Calculated properties

Mn4 Na3 O8 in C2/m, No. 12; DFT (PBE); highest magnetic moment on any atom: 3.09 μB; saturation magnetisation μ_0M_s: 0.07 T; energetic preference for ferromagnetism over the lowest-lying alternative ordering: -129.8 meV per magnetic atom
Ba1 Bi1 Cl1 O2 in Cmmm, No. 65; r2SCAN+rVV10; ρ_calc: 6.26 g/cm3; energy above the convex hull of competing phases: 44 meV per atom; cohesion energy: 4.62 eV atom⁻¹
Au2O2(NO3) in C2/m; r2SCAN+rVV10; atomic volume: 15.5 Å³ per atom
Fe1 Ga6 Lu2 in Fm3̄m, No. 225; DFT (PBE); highest magnetic moment on any atom: 1.55 μB; saturation magnetisation μ_0M_s: 0.00 T; abs((N_↑ − N_↓)/(N_↑ + N_↓)) at EF: 0.0 %; energetic preference for ferromagnetism over the lowest-lying alternative ordering: -6 meV per magnetic atom
O9 P2 Pb4 in C2, No. 5; DFT (PBE); ΔHf: -1.76 eV atom⁻¹
Br3 Cd1 K1 in R3c, No. 161; hybrid DFT (HSE06); theoretical direct band gap: 2.70 eV
B1 Pt5 Rh2 in P3m1, No. 156; DFT (r2SCAN); ρ_calc: 17.84 g/cm3; energy above the convex hull of competing phases: 9 meV per atom; cohesion energy: 5.80 eV atom⁻¹; D(EF): 1.36 per eV per atom
lithium metavanadate in Pnma, No. 62; r2SCAN+rVV10; elastic shear modulus: 21 GPa; E-modulus: 58 GPa
K1 O4 Tl2 V1 in P2₁/m, No. 11; r2SCAN+rVV10; atomic volume: 19.1 Å³ per atom
SmGaSb2 in C2221, compare: mixture; PBEsol against the same mixture; formation energy with respect to competing phases (PBEsol): -12 meV per atom
Sr6ThO8 in Cmmm; DFT (r2SCAN); magnetic moment: 0.00 μ_B/atom
B2 Hg1 Ir3 in P6/mmm, No. 191; DFT (r2SCAN); magnetic moment: 0.00 μ_B/atom
B2 Ba1 C4 in Amm2, No. 38; DFT (r2SCAN); ΔHf: -0.29 eV atom⁻¹
Bi1 F5 Rb2 in Cmcm, No. 63; DFT (r2SCAN); magnetic moment: 0.00 μ_B/atom
Al1 Au1 Mn1 in I4mm, No. 107; DFT (r2SCAN); magnetic moment: 1.21 μ_B/atom
Fe1 Rh1 V1 in I4mm, No. 107; DFT (r2SCAN); ΔHf: -0.23 eV atom⁻¹